ScNi₃Zn₉ (#12) / r²SCAN / volume: 13.6 Å³/atom
Ba₂PdPt₂ (#15) / r²SCAN / volume: 25.3 Å³/atom
LaGa₄ (#139) / r²SCAN / interband ε2 (3 eV): 19 / interband ε2 (5 eV): 5.9
Mg4IrGe (C2/c) / r²SCAN / interband ε2 (3 eV): 12 / interband ε2 (5 eV): 6.0
Li₃Tb₂ErSe₆ (#12) / r²SCAN / energy of formation: -1.96 eV/atom
YZnGe (#194) / r²SCAN / colour CIELAB (L*): 77 / colour CIELAB (a*): 0.00 / colour CIELAB (b*): 3 / colour CIELAB (C*): 3
Ba₃PdGa₃ (#63) / r²SCAN / interband ε2 (3 eV): 12 / interband ε2 (5 eV): 4.7
KLaSe2 (P63/mmc) / r2SCAN+rVV10 shifted to the HSE06 gap / refractive index at 589 nm (across c): 2.44 / refractive index at 589 nm (along c): 2.29
TlHg₃Cl₇ (#12) / r2SCAN+rVV10 / volume: 26.6 Å³/atom
Sc₂ZrSb₃ (#139) / r2SCAN+rVV10 / electrons per atom (filled shells, Sb 5p): 3.9 / band centre from the Fermi level (filled shells, Sb 5p): -3.11 eV
YPd₁₅Bi₄ (#123) / r²SCAN / states at the Fermi level per eV per atom of its element (Y 4d): 0.25 / states at the Fermi level per eV per atom of its element (Pd 4d): 0.42 / states at the Fermi level per eV per atom of its element (Bi 6s): 0.047 / states at the Fermi level per eV per atom of its element (Bi 6p): 0.85
TlBi₄F₁₃ (#82) / r²SCAN / mean Bader charge (Tl): 0.92 e / mean Bader charge (Bi): 2.27 e / mean Bader charge (F): -0.77 e
Sr₃AlP₃ (#64) / r2SCAN+rVV10 / electron mass (along c): 0.50 m_e / electron mass (along b): 0.66 m_e / electron mass (along a): 0.87 m_e
KCeCuTe₃ (#63) / r²SCAN / r2SCAN gap without the coupling: 0.56 eV
Zr₂CrIr₂CuAl₂ (#115) / r²SCAN / quadrupole coupling size (Cr): 2.52 MHz / highest NQR line (Cr): 1.26 MHz / field gradient Vzz (Cu): 0.72 ×10²¹ V/m² / field gradient's asymmetry (Cu): 0.00 / quadrupole coupling size (Cu): 3.85 MHz / highest NQR line (Cu): 1.92 MHz
Fe₄Pt₅Au (#123) / r²SCAN / colour CIELAB (L*): 82 / colour CIELAB (a*): -1 / colour CIELAB (b*): 1 / colour CIELAB (C*): 2
C₆H₆BrClKNO₃S (#14) / r2SCAN+rVV10 / calculated least direct gap: 3.22 eV
EuIrGe₂ (#63), Mössbauer hyperfine parameters of 151Eu / r²SCAN / isomer shift against EuF3 (Eu): -9.1 mm/s / quadrupole coupling (Eu): 6.35 mm/s / field gradient Vzz (Eu): 5.05 ×10²¹ V/m² / field gradient's asymmetry (Eu): 0.17
CsIn5Br6 (C2/m) / r2SCAN+rVV10 / calculated band gap: 1.69 eV
Zr₅SiBi₃ (#193) / r²SCAN (remark: metallic, and in good metals electrons carry most of the heat) / bulk over shear modulus: 1.74 / longitudinal sound speed: 4.56 km/s / transverse sound speed: 2.60 km/s / mean sound speed: 2.89 km/s / Debye temperature: 306 K / minimum lattice thermal conductivity: 0.69 W/(m K)
MnAu₅Bi (#123) / r²SCAN / states at the Fermi level per eV per atom of its element (Mn 3d): 0.23 / states at the Fermi level per eV per atom of its element (Au 5d): 0.093 / states at the Fermi level per eV per atom of its element (Bi 6s): 0.017 / states at the Fermi level per eV per atom of its element (Bi 6p): 0.63
AuBi2Se (R-3m) / r2SCAN+rVV10 / states at the Fermi level per eV per atom of its element (Au 5d): 0.073 / states at the Fermi level per eV per atom of its element (Bi 6s): 0.021 / states at the Fermi level per eV per atom of its element (Bi 6p): 0.59 / states at the Fermi level per eV per atom of its element (Se 4p): 0.38
ordered Hf₀.₇₅Zr₀.₂₅Ru (#47) / r²SCAN / calculated band gap with spin-orbit coupling: 0.00 eV
KCeNiS₃ (#63) / r²SCAN / energy above hull: 40 meV/atom / cohesive energy: 4.62 eV/atom / density: 3.82 g/cm³